B2GP-PLYP-D3(BJ)//ωB97X-D3(BJ) predicts that the gas-phase dissociation SnMe(NH2)3 → SnMe(NH2)2 + NH2 (remark: not checked against measurements) has a bond dissociation energy at 0 K of 3.13 eV.
B2GP-PLYP-D3(BJ)//ωB97X-D3(BJ) gives the gas-phase dissociation NiF(dmamp) → Ni(dmamp) + F (dmamp: 1-dimethylamino-2-methyl-2-propoxo) (remark: not checked against measurements; spin-contaminated; an electronic state is unsure) a bond dissociation energy at 0 K of 5.95 eV.
r2SCAN-D4//ωB97X-D3(BJ) predicts that the gas-phase dissociation tBuCHO → (CH3)2CCHO + CH3 (parent molecule: 2,2-dimethylpropanal) (remark: not checked against measurements) has a bond dissociation energy at 0 K of 2.70 eV.
ωB97M-V//ωB97X-D3(BJ) predicts that the dissociation of CrO2F2 into CrOF2 and O in the gas phase (remark: not checked against measurements; unsure, as CCSD(T) disagrees; the double hybrid and the other functionals disagree) has a bond dissociation energy at 0 K of 3.43 eV.
ωB97M-V//ωB97X-D3(BJ) gives the gas-phase dissociation MgCp(NCO) → MgCp + NCO (remark: not checked against measurements) a bond dissociation energy at 0 K of 4.92 eV.
r2SCAN-D4//ωB97X-D3(BJ) predicts that the gas-phase dissociation PH2(OMe) → PH2 + OCH3 (remark: not checked against measurements) has a bond dissociation energy at 0 K of 3.05 eV.
r2SCAN-D4//ωB97X-D3(BJ) predicts that the dissociation of GeCl2I2 into GeClI2 and Cl in the gas phase (remark: not checked against measurements) has a bond dissociation energy at 0 K of 3.47 eV.
B2GP-PLYP-D3(BJ)//ωB97X-D3(BJ) gives the CHCHCN + H dissociation channel of the isolated CH2=CHCN molecule (parent molecule: acrylonitrile) (remark: not checked against measurements) a bond dissociation energy at 0 K of 4.79 eV.
ωB97M-V//ωB97X-D3(BJ) gives the gas-phase dissociation SiMe3(OMe) → SiMe3 + OCH3 (remark: not checked against measurements) a bond dissociation energy at 0 K of 5.07 eV.
r2SCAN-D4//ωB97X-D3(BJ) predicts that the gas-phase dissociation GeMe2(OH)2 → GeMe2(OH) + OH (remark: not checked against measurements) has a bond dissociation energy at 0 K of 4.43 eV.
ωB97M-V//ωB97X-D3(BJ) gives MnO → Mn + O (gas phase) (remark: not checked against measurements) a bond dissociation energy at 0 K of 3.50 eV.
PBE0-D3(BJ)//ωB97X-D3(BJ) predicts that the dissociation of TiF2(OH) into TiF(OH) and F in the gas phase (remark: not checked against measurements) has a bond dissociation energy at 0 K of 6.23 eV.
B2GP-PLYP-D3(BJ)//ωB97X-D3(BJ) gives the dissociation of MoF5Cl into MoF4Cl and F in the gas phase (remark: not checked against measurements) a bond dissociation energy at 0 K of 3.49 eV.
CCSD(T)//ωB97X-D3(BJ) gives the dissociation of InCl2(NSi2H6) into InCl(NSi2H6) and Cl in the gas phase (remark: not checked against measurements) a bond dissociation energy at 0 K of 3.79 eV.
PBE0-D3(BJ)//ωB97X-D3(BJ) predicts that the gas-phase dissociation ZnClBr → ZnBr + Cl (remark: not checked against measurements) has a bond dissociation energy at 0 K of 4.28 eV.
ωB97M-V//ωB97X-D3(BJ) predicts that the dissociation of CFBr2I into CFBr2 and I in the gas phase (remark: not checked against measurements) has a bond dissociation energy at 0 K of 1.82 eV.
PBE0-D3(BJ)//ωB97X-D3(BJ) predicts that the gas-phase dissociation GaMe2(dmp) → GaMe(dmp) + CH3 (dmp: 3-dimethylaminopropyl) (remark: not checked against measurements) has a bond dissociation energy at 0 K of 3.21 eV.
B2GP-PLYP-D3(BJ)//ωB97X-D3(BJ) predicts that the dissociation of TaOI2 into TaOI and I in the gas phase (remark: not checked against measurements; includes a large, rough spin-orbit shift; a ground state's spin is unsure) has a bond dissociation energy at 0 K of 3.93 eV.
r2SCAN-D4//ωB97X-D3(BJ) gives the dissociation of TaCl2Br into TaClBr and Cl in the gas phase (remark: not checked against measurements; a ground state's spin is unsure) a bond dissociation energy at 0 K of 4.81 eV.
CCSD(T)//ωB97X-D3(BJ) gives vapor-phase Ir(SiH3)(CO)3 splitting into neutral Ir(SiH3)(CO)2 and CO fragments (remark: not checked against measurements) a bond dissociation energy at 0 K of 1.60 eV.
CCSD(T)//ωB97X-D3(BJ) predicts that the dissociation of ReOF3 into ReOF2 and F in the gas phase (remark: not checked against measurements) has a bond dissociation energy at 0 K of 3.99 eV.
r2SCAN-D4//ωB97X-D3(BJ) gives the gas-phase dissociation InMe2(NMe2) → InMe(NMe2) + CH3 (remark: not checked against measurements) a bond dissociation energy at 0 K of 2.44 eV.
ωB97M-V//ωB97X-D3(BJ) predicts that vapor-phase Rh(OH)2 splitting into neutral Rh(OH) and OH fragments (remark: not checked against measurements) has a bond dissociation energy at 0 K of 3.22 eV.
ωB97M-V//ωB97X-D3(BJ) predicts that the dissociation of AlBr2I into AlBr2 and I in the gas phase (remark: not checked against measurements) has a bond dissociation energy at 0 K of 3.36 eV.